Calculations on TaNbO4 [I41] with HSE06 hybrid DFT yield a calculated electronic band gap of 1.2 eV. Calculations on Ca3Ni2Ge3 [Cmcm] with r2SCAN meta-GGA yield a calculated electronic band gap of 0.0 eV.